Calculated properties

When the (11-20) surface of ordered BeSe0.5S0.5 (R3m) is calculated with r2SCAN, the E_vac − E_VBM is 6.3 eV.
When the (0001) surface of ScI3 (R-3) is calculated with r2SCAN+rVV10, the E_vac − E_VBM is 6.5 eV.
We ran r2SCAN on the (110) surface of ordered Sr0.5Ca0.5S (P4/mmm) and found that its E_vac − E_VBM is 4.8 eV.
We ran r2SCAN+rVV10 on the (100) surface of BaPo (Fm-3m) and found that its E_vac − E_VBM is 4.4 eV.
When the (201) surface of RbIn5S8 (C2/m) is calculated with r2SCAN, the E_vac − E_VBM is 5.5 eV.
Experimentally, In2O3 (Ia-3) has an ionisation energy of 8.15 eV. We ran r2SCAN on the (01-12) surface of rh-In2O3 and found that its E_vac − E_VBM is 6.2 eV.
When the (010) surface of LiScF4 (Pbcn) is calculated with r2SCAN, the E_vac − E_VBM is 9.3 eV.
We ran r2SCAN+rVV10 on the (0001) surface of K3Cu3P2 (R-3m) and found that its E_vac − E_VBM is 2.0 eV.
We ran r2SCAN on the (001) surface of LiPH2Se2 (C2/m) and found that its E_vac − E_VBM is 5.3 eV.
When the (112) surface of MgCdTe2 (P-4m2) is calculated with r2SCAN, the E_vac − E_VBM is 5.8 eV.
We ran r2SCAN+rVV10 on the (001) surface of anti-Ruddlesden–Popper Ba4As2O and found that its E_vac − E_VBM is 2.8 eV.
We ran r2SCAN on the (0001) surface of Sr3CrN3 (P63/m) (no spin) and found that its E_vac − E_VBM is 2.5 eV.
We ran r2SCAN on the (10-10) surface of LiMnO4·3H2O (P63mc) (no spin) and found that its E_vac − E_VBM is 8.1 eV.
We ran r2SCAN on the (010) surface of KSbO2 (C2/c) and found that its E_vac − E_VBM is 4.0 eV.
We ran r2SCAN on the (010) surface of RbLiZn3O4 (Cm) and found that its E_vac − E_VBM is 5.0 eV.
When the (110) surface of In2BiP (I-42d) is calculated with r2SCAN, the E_vac − E_VBM is 4.8 eV.